Simulation summary

crystal	case	functional	remark	result
gas-phase conversion of Ta(NH2)3F2 to Ta(NH2)4F via protonolysis by NH3 with release of HF	-	collision-limit rate theory on PW6B95-D3(BJ)//ωB97X-D3(BJ)	the same calculation in ωB97M-V missed its lab check on rates; no saddle was found, and the real rate may be far lower	log10 of an upper bound on the rate constant in cm³ molecule⁻¹ s⁻¹ (100 °C, high-pressure limit) -24.3; log10 of an upper bound on the rate constant in cm³ molecule⁻¹ s⁻¹ (200 °C, high-pressure limit) -21.1; log10 of an upper bound on the rate constant in cm³ molecule⁻¹ s⁻¹ (300 °C, high-pressure limit) -19.0; log10 of an upper bound on the rate constant in cm³ molecule⁻¹ s⁻¹ (400 °C, high-pressure limit) -17.5
gas-phase oxidative addition Rh(acac) + Cl2 → Rh(acac)Cl2	acac: acetylacetonate	collision theory for hard spheres 5 Å across	not checked against measurements; no saddle was found, and the real rate may be far lower; may be far slower at low pressure	log10 of an upper bound on the rate constant in cm³ molecule⁻¹ s⁻¹ (100 °C, high-pressure limit) -9.5; log10 of an upper bound on the rate constant in cm³ molecule⁻¹ s⁻¹ (200 °C, high-pressure limit) -9.5; log10 of an upper bound on the rate constant in cm³ molecule⁻¹ s⁻¹ (300 °C, high-pressure limit) -9.4; log10 of an upper bound on the rate constant in cm³ molecule⁻¹ s⁻¹ (400 °C, high-pressure limit) -9.4
gas-phase ligand exchange between HfF4 and In(CH3)3 to form Hf(CH3)F3 and In(CH3)2F	-	collision-limit rate theory on CCSD(T)//ωB97X-D3(BJ)	not checked against measurements; no saddle was found, and the real rate may be far lower	log10 of an upper bound on the rate constant in cm³ molecule⁻¹ s⁻¹ (100 °C, high-pressure limit) -22.8; log10 of an upper bound on the rate constant in cm³ molecule⁻¹ s⁻¹ (200 °C, high-pressure limit) -19.8; log10 of an upper bound on the rate constant in cm³ molecule⁻¹ s⁻¹ (300 °C, high-pressure limit) -17.9; log10 of an upper bound on the rate constant in cm³ molecule⁻¹ s⁻¹ (400 °C, high-pressure limit) -16.5
insertion ZrCl4(g) + GeH2(g) → Zr(GeH2Cl)Cl3(g)	-	collision theory for hard spheres 5 Å across	not checked against measurements; no saddle was found, and the real rate may be far lower; may be far slower at low pressure	log10 of an upper bound on the rate constant in cm³ molecule⁻¹ s⁻¹ (100 °C, high-pressure limit) -9.5; log10 of an upper bound on the rate constant in cm³ molecule⁻¹ s⁻¹ (200 °C, high-pressure limit) -9.5; log10 of an upper bound on the rate constant in cm³ molecule⁻¹ s⁻¹ (300 °C, high-pressure limit) -9.4; log10 of an upper bound on the rate constant in cm³ molecule⁻¹ s⁻¹ (400 °C, high-pressure limit) -9.4
gas-phase protolysis Co(tmeda)Cl2 + (CH3)2NNH2 → Co(CH3N(CH3)NH)(tmeda)Cl + HCl	tmeda: tetramethylethylenediamine	collision-limit rate theory on PW6B95-D3(BJ)//ωB97X-D3(BJ)	the same calculation in ωB97M-V missed its lab check on rates; no saddle was found, and the real rate may be far lower	log10 of an upper bound on the rate constant in cm³ molecule⁻¹ s⁻¹ (100 °C, high-pressure limit) -27.6; log10 of an upper bound on the rate constant in cm³ molecule⁻¹ s⁻¹ (200 °C, high-pressure limit) -24.1; log10 of an upper bound on the rate constant in cm³ molecule⁻¹ s⁻¹ (300 °C, high-pressure limit) -21.9; log10 of an upper bound on the rate constant in cm³ molecule⁻¹ s⁻¹ (400 °C, high-pressure limit) -20.3
gas-phase ligand exchange between MoOCl3 and Al(C2H5)3 to form MoO(C2H5)Cl2 and Al(C2H5)2Cl	-	collision theory for hard spheres 5 Å across	not checked against measurements; no saddle was found, and the real rate may be far lower	log10 of an upper bound on the rate constant in cm³ molecule⁻¹ s⁻¹ (100 °C, high-pressure limit) -9.6; log10 of an upper bound on the rate constant in cm³ molecule⁻¹ s⁻¹ (200 °C, high-pressure limit) -9.5; log10 of an upper bound on the rate constant in cm³ molecule⁻¹ s⁻¹ (300 °C, high-pressure limit) -9.5; log10 of an upper bound on the rate constant in cm³ molecule⁻¹ s⁻¹ (400 °C, high-pressure limit) -9.5
the gas-phase insertion GaF3 + GeH2 → Ga(GeH2F)F2	-	collision theory for hard spheres 5 Å across	not checked against measurements; no saddle was found, and the real rate may be far lower; may be far slower at low pressure	log10 of an upper bound on the rate constant in cm³ molecule⁻¹ s⁻¹ (100 °C, high-pressure limit) -9.5; log10 of an upper bound on the rate constant in cm³ molecule⁻¹ s⁻¹ (200 °C, high-pressure limit) -9.4; log10 of an upper bound on the rate constant in cm³ molecule⁻¹ s⁻¹ (300 °C, high-pressure limit) -9.4; log10 of an upper bound on the rate constant in cm³ molecule⁻¹ s⁻¹ (400 °C, high-pressure limit) -9.4
the gas-phase protolysis TaH(CH3)3Cl + H2 → TaH2(CH3)3 + HCl	-	collision-limit rate theory on PBE0-D3(BJ)//ωB97X-D3(BJ)	the same calculation in ωB97M-V missed its lab check on rates; no saddle was found, and the real rate may be far lower	log10 of an upper bound on the rate constant in cm³ molecule⁻¹ s⁻¹ (100 °C, high-pressure limit) -30.5; log10 of an upper bound on the rate constant in cm³ molecule⁻¹ s⁻¹ (200 °C, high-pressure limit) -25.6; log10 of an upper bound on the rate constant in cm³ molecule⁻¹ s⁻¹ (300 °C, high-pressure limit) -22.4; log10 of an upper bound on the rate constant in cm³ molecule⁻¹ s⁻¹ (400 °C, high-pressure limit) -20.1
vapor-phase conversion of InCl3 to In(CH3CH(CH3)O)Cl2 by protonolysis with CH3CH(CH3)OH (byproduct HCl)	-	collision-limit rate theory on PW6B95-D3(BJ)//ωB97X-D3(BJ)	the same calculation in ωB97M-V missed its lab check on rates; no saddle was found, and the real rate may be far lower	log10 of an upper bound on the rate constant in cm³ molecule⁻¹ s⁻¹ (100 °C, high-pressure limit) -21.2; log10 of an upper bound on the rate constant in cm³ molecule⁻¹ s⁻¹ (200 °C, high-pressure limit) -19.0; log10 of an upper bound on the rate constant in cm³ molecule⁻¹ s⁻¹ (300 °C, high-pressure limit) -17.6; log10 of an upper bound on the rate constant in cm³ molecule⁻¹ s⁻¹ (400 °C, high-pressure limit) -16.6
gas-phase ligand exchange between TaH2Cl3 and BH3 to form TaH3Cl2 and BH2Cl	-	collision-limit rate theory on PW6B95-D3(BJ)//ωB97X-D3(BJ)	not checked against measurements; no saddle was found, and the real rate may be far lower; the pair may be trapped as a complex	log10 of an upper bound on the rate constant in cm³ molecule⁻¹ s⁻¹ (100 °C, high-pressure limit) -15.7; log10 of an upper bound on the rate constant in cm³ molecule⁻¹ s⁻¹ (200 °C, high-pressure limit) -14.1; log10 of an upper bound on the rate constant in cm³ molecule⁻¹ s⁻¹ (300 °C, high-pressure limit) -13.0; log10 of an upper bound on the rate constant in cm³ molecule⁻¹ s⁻¹ (400 °C, high-pressure limit) -12.2
gas-phase ligand exchange between WH3(O)Cl and AlH3 to form WH4(O) and AlH2Cl	-	collision-limit rate theory on PBE0-D3(BJ)//ωB97X-D3(BJ)	not checked against measurements; no saddle was found, and the real rate may be far lower; the pair may be trapped as a complex	log10 of an upper bound on the rate constant in cm³ molecule⁻¹ s⁻¹ (100 °C, high-pressure limit) -13.3; log10 of an upper bound on the rate constant in cm³ molecule⁻¹ s⁻¹ (200 °C, high-pressure limit) -12.2; log10 of an upper bound on the rate constant in cm³ molecule⁻¹ s⁻¹ (300 °C, high-pressure limit) -11.5; log10 of an upper bound on the rate constant in cm³ molecule⁻¹ s⁻¹ (400 °C, high-pressure limit) -11.1
gas-phase ligand exchange Co(tmeda)Cl2 + Al(C2H5)3 → Co(tmeda)(C2H5)Cl + Al(C2H5)2Cl	tmeda: tetramethylethylenediamine	collision-limit rate theory on PBE0-D3(BJ)//ωB97X-D3(BJ)	not checked against measurements; no saddle was found, and the real rate may be far lower; a second search found a slower path, over a saddle	log10 of an upper bound on the rate constant in cm³ molecule⁻¹ s⁻¹ (100 °C, high-pressure limit) -13.0; log10 of an upper bound on the rate constant in cm³ molecule⁻¹ s⁻¹ (200 °C, high-pressure limit) -12.1; log10 of an upper bound on the rate constant in cm³ molecule⁻¹ s⁻¹ (300 °C, high-pressure limit) -11.6; log10 of an upper bound on the rate constant in cm³ molecule⁻¹ s⁻¹ (400 °C, high-pressure limit) -11.2
gas-phase ligand exchange between WH3Cl2 and BH3 to form WH4Cl and BH2Cl	-	collision-limit rate theory on PBE0-D3(BJ)//ωB97X-D3(BJ)	not checked against measurements; no saddle was found, and the real rate may be far lower; the pair may be trapped as a complex; strong spin-orbit coupling is left out	log10 of an upper bound on the rate constant in cm³ molecule⁻¹ s⁻¹ (100 °C, high-pressure limit) -15.6; log10 of an upper bound on the rate constant in cm³ molecule⁻¹ s⁻¹ (200 °C, high-pressure limit) -14.0; log10 of an upper bound on the rate constant in cm³ molecule⁻¹ s⁻¹ (300 °C, high-pressure limit) -13.0; log10 of an upper bound on the rate constant in cm³ molecule⁻¹ s⁻¹ (400 °C, high-pressure limit) -12.2
reaction Ta(CH3O)5(g) + SiH3N(CH3)2(g) → Ta(N(CH3)2)(CH3O)4(g) + SiH3OCH3(g) (ligand exchange)	-	collision-limit rate theory on ωB97M-V//ωB97X-D3(BJ)	not checked against measurements; no saddle was found, and the real rate may be far lower	log10 of an upper bound on the rate constant in cm³ molecule⁻¹ s⁻¹ (100 °C, high-pressure limit) -11.0; log10 of an upper bound on the rate constant in cm³ molecule⁻¹ s⁻¹ (200 °C, high-pressure limit) -10.8; log10 of an upper bound on the rate constant in cm³ molecule⁻¹ s⁻¹ (300 °C, high-pressure limit) -10.6; log10 of an upper bound on the rate constant in cm³ molecule⁻¹ s⁻¹ (400 °C, high-pressure limit) -10.5
gas-phase protolysis Co(tmeda)Cl2 + (CH3)3CNH2 → Co((CH3)3CNH)(tmeda)Cl + HCl	tmeda: tetramethylethylenediamine	collision-limit rate theory on PBE0-D3(BJ)//ωB97X-D3(BJ)	the same calculation in ωB97M-V missed its lab check on rates; no saddle was found, and the real rate may be far lower	log10 of an upper bound on the rate constant in cm³ molecule⁻¹ s⁻¹ (100 °C, high-pressure limit) -29.4; log10 of an upper bound on the rate constant in cm³ molecule⁻¹ s⁻¹ (200 °C, high-pressure limit) -25.5; log10 of an upper bound on the rate constant in cm³ molecule⁻¹ s⁻¹ (300 °C, high-pressure limit) -23.0; log10 of an upper bound on the rate constant in cm³ molecule⁻¹ s⁻¹ (400 °C, high-pressure limit) -21.2
the gas-phase protolysis RhCl(PF3)2 + H2O2 → Rh(OOH)(PF3)2 + HCl	-	collision-limit rate theory on CCSD(T)//ωB97X-D3(BJ)	the same calculation in ωB97M-V missed its lab check on rates; no saddle was found, and the real rate may be far lower	log10 of an upper bound on the rate constant in cm³ molecule⁻¹ s⁻¹ (100 °C, high-pressure limit) -13.3; log10 of an upper bound on the rate constant in cm³ molecule⁻¹ s⁻¹ (200 °C, high-pressure limit) -12.7; log10 of an upper bound on the rate constant in cm³ molecule⁻¹ s⁻¹ (300 °C, high-pressure limit) -12.3; log10 of an upper bound on the rate constant in cm³ molecule⁻¹ s⁻¹ (400 °C, high-pressure limit) -12.0
the gas-phase protolysis In(CH3O)F2 + CH3OH → In(CH3O)2F + HF	-	collision-limit rate theory on r²SCAN-D4//ωB97X-D3(BJ)	the same calculation in ωB97M-V missed its lab check on rates; no saddle was found, and the real rate may be far lower	log10 of an upper bound on the rate constant in cm³ molecule⁻¹ s⁻¹ (100 °C, high-pressure limit) -14.5; log10 of an upper bound on the rate constant in cm³ molecule⁻¹ s⁻¹ (200 °C, high-pressure limit) -13.7; log10 of an upper bound on the rate constant in cm³ molecule⁻¹ s⁻¹ (300 °C, high-pressure limit) -13.2; log10 of an upper bound on the rate constant in cm³ molecule⁻¹ s⁻¹ (400 °C, high-pressure limit) -12.8
gas-phase abstraction Ru(C6H6)(chd) + O → Ru(cyclo[CH2CHCHCHCHCH])(C6H6) + OH	chd: 1,3-cyclohexadiene	collision theory for hard spheres 5 Å across	not checked against measurements; no saddle was found, and the real rate may be far lower; one step's saddle wasn't found in DFT; the pair may be trapped as a complex	log10 of an upper bound on the rate constant in cm³ molecule⁻¹ s⁻¹ (100 °C, high-pressure limit) -9.2; log10 of an upper bound on the rate constant in cm³ molecule⁻¹ s⁻¹ (200 °C, high-pressure limit) -9.2; log10 of an upper bound on the rate constant in cm³ molecule⁻¹ s⁻¹ (300 °C, high-pressure limit) -9.2; log10 of an upper bound on the rate constant in cm³ molecule⁻¹ s⁻¹ (400 °C, high-pressure limit) -9.1
the gas-phase ligand exchange Ni(CH2CHCH2)Cp + Ga(CH3)3 → Ni(CH3)Cp + Ga(CH2CHCH2)(CH3)2	-	collision-limit rate theory on CCSD(T)//ωB97X-D3(BJ)	not checked against measurements; no saddle was found, and the real rate may be far lower; a large T1 diagnostic; part of the path wasn't followed, so the barrier may be higher; one step's saddle wasn't found in DFT; needs a change of spin, so may be far slower	log10 of an upper bound on the rate constant in cm³ molecule⁻¹ s⁻¹ (100 °C, singlet path, high-pressure limit) -30.5; log10 of an upper bound on the rate constant in cm³ molecule⁻¹ s⁻¹ (200 °C, singlet path, high-pressure limit) -25.5; log10 of an upper bound on the rate constant in cm³ molecule⁻¹ s⁻¹ (300 °C, singlet path, high-pressure limit) -22.3; log10 of an upper bound on the rate constant in cm³ molecule⁻¹ s⁻¹ (400 °C, singlet path, high-pressure limit) -20.0
vapor-phase conversion of HfF4 to Hf(N(CH3)2)F3 by protonolysis with HN(CH3)2 (byproduct HF)	-	collision-limit rate theory on CCSD(T)//ωB97X-D3(BJ)	the same calculation in ωB97M-V missed its lab check on rates; no saddle was found, and the real rate may be far lower; the pair may be trapped as a complex; a second search found a slower path, over a saddle	log10 of an upper bound on the rate constant in cm³ molecule⁻¹ s⁻¹ (100 °C, high-pressure limit) -22.9; log10 of an upper bound on the rate constant in cm³ molecule⁻¹ s⁻¹ (200 °C, high-pressure limit) -20.1; log10 of an upper bound on the rate constant in cm³ molecule⁻¹ s⁻¹ (300 °C, high-pressure limit) -18.2; log10 of an upper bound on the rate constant in cm³ molecule⁻¹ s⁻¹ (400 °C, high-pressure limit) -16.9
vapor-phase conversion of YCl3 to Y(CH3N(CH3)NH)Cl2 by protonolysis with (CH3)2NNH2 (byproduct HCl)	-	collision-limit rate theory on CCSD(T)//ωB97X-D3(BJ)	the same calculation in ωB97M-V missed its lab check on rates; no saddle was found, and the real rate may be far lower; the pair may be trapped as a complex	log10 of an upper bound on the rate constant in cm³ molecule⁻¹ s⁻¹ (100 °C, high-pressure limit) -14.7; log10 of an upper bound on the rate constant in cm³ molecule⁻¹ s⁻¹ (200 °C, high-pressure limit) -13.8; log10 of an upper bound on the rate constant in cm³ molecule⁻¹ s⁻¹ (300 °C, high-pressure limit) -13.2; log10 of an upper bound on the rate constant in cm³ molecule⁻¹ s⁻¹ (400 °C, high-pressure limit) -12.8
gas-phase conversion of AlCl3 to Al(CH3S)Cl2 via protonolysis by CH3SH with release of HCl	-	collision-limit rate theory on r²SCAN-D4//ωB97X-D3(BJ)	the same calculation in ωB97M-V missed its lab check on rates; no saddle was found, and the real rate may be far lower	log10 of an upper bound on the rate constant in cm³ molecule⁻¹ s⁻¹ (100 °C, high-pressure limit) -16.1; log10 of an upper bound on the rate constant in cm³ molecule⁻¹ s⁻¹ (200 °C, high-pressure limit) -14.8; log10 of an upper bound on the rate constant in cm³ molecule⁻¹ s⁻¹ (300 °C, high-pressure limit) -13.9; log10 of an upper bound on the rate constant in cm³ molecule⁻¹ s⁻¹ (400 °C, high-pressure limit) -13.3
gas-phase ligand exchange between NbH3F2 and AlH3 to form NbH4F and AlH2F	-	collision-limit rate theory on CCSD(T)//ωB97X-D3(BJ)	not checked against measurements; no saddle was found, and the real rate may be far lower; the pair may be trapped as a complex	log10 of an upper bound on the rate constant in cm³ molecule⁻¹ s⁻¹ (100 °C, high-pressure limit) -13.9; log10 of an upper bound on the rate constant in cm³ molecule⁻¹ s⁻¹ (200 °C, high-pressure limit) -12.7; log10 of an upper bound on the rate constant in cm³ molecule⁻¹ s⁻¹ (300 °C, high-pressure limit) -11.8; log10 of an upper bound on the rate constant in cm³ molecule⁻¹ s⁻¹ (400 °C, high-pressure limit) -11.2
gas-phase conversion of VCl4 to V(HCOO)Cl3 via protonolysis by HCOOH with release of HCl	-	collision-limit rate theory on PW6B95-D3(BJ)//ωB97X-D3(BJ)	the same calculation in ωB97M-V missed its lab check on rates; no saddle was found, and the real rate may be far lower; a second search found a slower path, over a saddle	log10 of an upper bound on the rate constant in cm³ molecule⁻¹ s⁻¹ (100 °C, high-pressure limit) -13.1; log10 of an upper bound on the rate constant in cm³ molecule⁻¹ s⁻¹ (200 °C, high-pressure limit) -12.4; log10 of an upper bound on the rate constant in cm³ molecule⁻¹ s⁻¹ (300 °C, high-pressure limit) -11.9; log10 of an upper bound on the rate constant in cm³ molecule⁻¹ s⁻¹ (400 °C, high-pressure limit) -11.6